Calculated properties

Q: What does r2SCAN give for B diffusing interstitially in titanium silicide (TiSi2) in Cmcm (kick-out of Si by B, highest saddle for diffusion within the (010) plane, B coordinated by 3 Si + 3 Ti, host Si relaxed off lattice sites)?
A: The shortest B-Si distance is 1.90 Å, the shortest B-Ti distance is 2.03 Å, the distance of B from the nearest ideal Si site (a vacated one) is 1.19 Å and the length of B's hop is 1.49 Å.